Calculated properties

compound & system & theory & remark & result \\
\hline
splitting of SiI2OH* into SiI2* and OH* on the Mo3Si(110) surface with silicon as the outermost layer & - & harmonic transition-state theory on RPBE//rev-vdW-DF2 & - & log10 of the rate constant of the forward reaction in s⁻¹ at 200 °C 3.1; log10 of the rate constant of the forward reaction in s⁻¹ at 300 °C 4.7; log10 of the rate constant of the forward reaction in s⁻¹ at 400 °C 5.8; log10 kb (s⁻¹ per site, unit coverages) at 300 °C 8.1 \\
TiO2:Hf (rutile, 1 Hf_Ti in 8 f.u.) & coherent (001) film at -2% biaxial strain, one C2/m domain, ideal rutile axes chosen so that a ≤ b, 0 K, strain held constant & LDA & the same calculation in r2SCAN+rVV10 missed its lab check; undoped rutile TiO2 comes out much too soft & large-signal out-of-plane permittivity over ±1 MV/cm 190; out-of-plane ΔP at 1 MV/cm 16.77 μC/cm²; capacitive energy density at 1 MV/cm (E ⊥ film plane) 7.57 J/cm³ \\
a single Mo adatom on one layer of pseudomorphic Pd on W(110) & - & r2SCAN+rVV10 & functionals disagree on its spin; the added element's arrangement is assumed & d(ad–Pd), shortest, most stable site 2.62 angstrom; height above the topmost atom of the clean surface at the most stable adsorption site 1.96 angstrom; atoms-in-molecules (AIM) charge at the lowest-energy site 0.48 e; Hirshfeld spin moment (absolute value) of the adsorbed atom at its global-minimum adsorption site 3.94 Bohr magnetons \\
Al + Ti system (two neutral atoms in free space) & Φ = V/VC, with VC the bare-nucleus Coulomb repulsion, lowest electronic state found & scalar-relativistic r2SCAN & not checked against measurements; r2SCAN's free Ti atom has a configuration that isn't the lowest in CCSD(T) & screening function of the repulsive pair potential at 1.4 Å 0.00424; screening function of the repulsive pair potential at 1.5 Å 0.00304; screening function of the repulsive pair potential at 1.6 Å 0.00214; screening function of the repulsive pair potential at 1.8 Å 0.000859; screening function of the repulsive pair potential at 2 Å -9.35e-05; screening function of the repulsive pair potential at 2.2 Å -0.000671 \\